{"formula": "Al2Si2O7", "sg": "C2/c", "case": "Si-site vacancy, Δμ at the growth limit of lowest defect ΔH_f", "xc": "r2SCAN with HSE06 band edges", "remark": "further charges may be stable", "formation energy in the +2 charge state with the Fermi level at the valence band maximum [eV]": 4.20, "formation energy in the +1 charge state with the Fermi level at the valence band maximum [eV]": 5.56, "formation energy in the 0 charge state with the Fermi level at the valence band maximum [eV]": 7.46, "formation energy in the -1 charge state with the Fermi level at the valence band maximum [eV]": 10.73, "formation energy in the -2 charge state with the Fermi level at the valence band maximum [eV]": 13.71, "formation energy in the -3 charge state with the Fermi level at the valence band maximum [eV]": 17.60}